Task: estimate the r2SCAN+rVV10 result for a substitutional cadmium impurity at the aluminum site in Al2C in P-3m1 (substituted fraction x = 1/18).
Answer: N(E) within ~0.4 eV of E_F 0.170 states/eV per atom

Q: What does r²SCAN give for InGaAs2 in R-3m?
A: The a-axis lattice constant is 3.885 angstrom, the cell parameter along the c axis is 19.19 angstrom, the mass density is 6.642 g/cm³, the mean nearest-neighbour (NN) spacing is 2.717 angstrom and the separation of the closest pair of atoms is 2.677 angstrom.

Task: estimate the HSE06 result for a (11-20)-oriented Sr2AsCl surface in R-3m (4.5 Å thin film).
Answer: computed electronic band gap 1.73 eV

Q: What does MACE-MPA-0 (machine-learned potential) give for Al4CoTi in Amm2?
A: The formation energy per atom is -0.34 eV atom⁻¹.

Task: estimate the BEEF-vdW result for a substitutional potassium impurity at the rubidium site in MnRb2Se2 in Ibam (substituted fraction x = 1/12) (remark: not the ground state; doubtful: it includes the strain energy of another functional's geometry).
Answer: substitution energy E_sub 0.02 eV

Task: estimate the HSE06 result for a (100)-oriented NaCsTe surface in P4/nmm (13.1 Å thin film).
Answer: electron affinity 1.76 eV

Task: estimate the PBEsol result for InAlGaN3 in Cc.
Answer: effective mass of electrons 0.16 m_0

Q: What does PBEsol give for CuAuCa2 in P4/mmm?
A: The N(E) within ~0.4 eV of E_F is 0.632 states/eV per atom.

Q: What does HSE06 give for a (11-20)-oriented ordered In0.4Al0.6P0.8Sb0.2 surface in R3m (4.1 Å thin film)?
A: The computed E_g^dir is 2.642 eV.

Q: What does LDA give for a 2D sheet of SnHf2S6 in P-31m (N = 3 layers)?
A: The VBM depth below vacuum is 6.74 eV.

Q: What does r²SCAN give for a neutral sulfur antisite on the silver site in AgMgCsS2 in Cmme (30-atom supercell)?
A: The M_tot per cell is 1 μ_B and the max. atomic spin moment m_s is 0.301 μ_B.

Q: What does TM give for a (100)-oriented AlPd2ScSr surface in I-4m2 (6.4 Å thin film)?
A: The computed electronic band gap is 0.00 eV.

Task: estimate the r²SCAN result for Cs4AcY3Te8 in C2/m.
Answer: mass density 5.119 g/cm³, mean nearest-neighbour (NN) spacing 3.318 angstrom, a-axis lattice constant 36.60 angstrom, unit cell dimension b 4.630 angstrom, cell parameter along the c axis 8.028 angstrom and lattice angle β of the conventional cell 102.6 °

Task: estimate the HSE06 result for a (010)-oriented PdPt3V2 surface in Cmmm (11.4 Å thin film).
Answer: magnetic moment per atom 0.68 μB/atom

Q: What does PBEsol give for the (010) surface of PtNiGe2 in P21/m (9.0 Å film)?
A: The surface energy γ is 1.57 J m-2.

Task: estimate the MACE-MPA-0 (machine-learned potential) result for a neutral titanium antisite on the aluminum site in TiAl (titanium aluminide) in I41/amd (36-atom supercell, Ti-rich conditions).
Answer: formation enthalpy 0.01 eV